Computed values

## Al2AgNi [R-3m, no. 166], (11-20) surface, film 8.4 angstroms in thickness
MACE-MPA-0 (machine-learned potential) results
surface formation energy: 1.08 J/m2

## NiPtGe2 [Pmc21, no. 26], (010) surface, film 6.1 angstroms in thickness
DFT (PBE) results
surface formation energy: 1.52 J/m2

## CdSnAs2 [R-3m], (11-20) surface, 6.0 Å film
PET-OMAD-S (machine-learned potential) results
surface formation energy: 0.63 J/m2

## GeS [R3m, no. 160], (11-20) surface, film 16.9 angstroms in thickness
BLYP results
remark: doubtful: it includes the strain energy of another functional's geometry
surface formation energy: -0.08 J/m2

## SnLi2N2 [P-3m1, no. 164], (11-20) surface, film 6.5 angstroms in thickness
DFT (r2SCAN) results
surface formation energy: 1.53 J/m2

## GeSiCSn [P3m1, no. 156], (11-20) surface, film 3.7 angstroms in thickness
DFT (PBE) results
surface formation energy: 0.72 J/m2

## zinc-blende AlP [F-43m, no. 216], (110) surface, film 7.7 angstroms in thickness
MACE-MPA-0+D3(BJ) (machine-learned potential) results
surface formation energy: 1.09 J/m2

## HfPtSi2 [Pmn21], (100) surface, 6.2 Å film
DFT (PBE) results
surface formation energy: 1.11 J/m2

## α-cristobalite SiO2, (001) surface, film 10.3 angstroms in thickness
DFT (r2SCAN) results
remark: doubtful: it includes the strain energy of another functional's geometry
surface formation energy: 2.25 J/m2
observed: SiO2 (phase not stated): mean surface energy = 0.307 J/m² (silica)

## TiP [P63/mmc, no. 194], (11-20) surface, film 8.6 angstroms in thickness
DFT (LDA) results
remark: doubtful: it includes the strain energy of another functional's geometry
surface formation energy: 2.13 J/m2

## SiC [P63/mmc, no. 194], (10-10) surface, film 5.0 angstroms in thickness
DFT (PBEsol) results
remark: doubtful: it includes the strain energy of another functional's geometry
surface formation energy: 2.89 J/m2
observed: SiC (phase not stated): mean surface energy = 2.8 J/m² (ceramic)

## clinopyroxene MgGeO3, (001) surface, film 10.3 angstroms in thickness
rigid-ion Morse (force field) results
surface formation energy: 1.56 J/m2

## Al4Ni3 [C2/m, no. 12], (001) surface, film 6.2 angstroms in thickness
MEAM (force field) results
surface formation energy: 1.85 J/m2

## MoTaGe2Si2 [C2/m, no. 12], (100) surface, film 8.1 angstroms in thickness
DFT (PBEsol) results
surface formation energy: 1.90 J/m2

## Pb6S5Se [C2/m, no. 12], (010) surface, film 6.3 angstroms in thickness
PET-OMat-S (machine-learned potential) results
surface formation energy: 0.56 J/m2

## ordered NbAs0.5P0.5 [Imm2, no. 44], (010) surface, film 5.1 angstroms in thickness
r2SCAN+D3(BJ)-ATM results
surface formation energy: 2.92 J/m2

## ordered ScIn0.5Ga0.5O3 [P-3m1, no. 164], (10-10) surface, film 8.7 angstroms in thickness
DFT (PBE) results
remark: doubtful: it includes the strain energy of another functional's geometry
surface formation energy: 0.81 J/m2

## Al2BaTe4 [I422, no. 97], (100) surface, film 12.7 angstroms in thickness
rev-vdW-DF2 results
remark: doubtful: it includes the strain energy of another functional's geometry
surface formation energy: 0.31 J/m2

## alpha-Zr, (11-20) surface, film 8.0 angstroms in thickness
BLYP results
remark: doubtful: it includes the strain energy of another functional's geometry
surface formation energy: 1.27 J/m2
observed: Zr (α (hcp), P63/mmc): mean surface energy = 1.9 J/m²

## B20 NiSi [P213, no. 198], (110) surface, film 9.6 angstroms in thickness
AM05 results
surface formation energy: 1.44 J/m2

## BaCP2 [R-3m], (10-10) surface, 6.0 Å film
DFT (PBEsol) results
surface formation energy: 0.09 J/m2

## PdNiSi2 [P21], (100) surface, 13.6 Å film
DFT (PBEsol) results
remark: doubtful: it includes the strain energy of another functional's geometry
surface formation energy: 1.18 J/m2

## AgScS2 [R3m, no. 160], (11-20) surface, film 3.7 angstroms in thickness
SevenNet-0 (machine-learned potential) results
surface formation energy: 0.35 J/m2

## fcc Au, (111) surface, film 7.2 angstroms in thickness
EAM (force field) results
surface formation energy: 0.79 J/m2
observed: Au (fcc, Fm-3m): mean surface energy = 1.4 J/m²

## ordered Mg0.2Cd0.6Hg0.2Te [Imm2, no. 44], (100) surface, film 7.0 angstroms in thickness
DFT (LDA) results
remark: doubtful: it includes the strain energy of another functional's geometry
surface formation energy: 0.41 J/m2

## NaCl-type LaAs, (110) surface, film 10.9 angstroms in thickness
SevenNet-0 (machine-learned potential) results
surface formation energy: 1.04 J/m2

## Ag2KSbTe4 [I-42m, no. 121], (100) surface, film 18.3 angstroms in thickness
DFT (PBEsol) results
surface formation energy: 0.15 J/m2

## InN [F-43m], (110) surface, 10.7 Å film
PBE+D3(BJ) results
remark: doubtful: it includes the strain energy of another functional's geometry
surface formation energy: 1.62 J/m2

## MoNi3 [Pmmn], (100) surface, 6.4 Å film
PW91 results
surface formation energy: 2.44 J/m2

## L10 CuAu [P4/mmm, no. 123], (110) surface, film 10.1 angstroms in thickness
EAM (force field) results
surface formation energy: 1.42 J/m2

## Fe2MoTi [P4/mmm, no. 123], (110) surface, film 4.2 angstroms in thickness
DFT (PBE) results
surface formation energy: 2.24 J/m2

## PdPtSi2 [Pmc21, no. 26], (010) surface, film 18.2 angstroms in thickness
DFT (PBEsol) results
remark: doubtful: it includes the strain energy of another functional's geometry
surface formation energy: 2.28 J/m2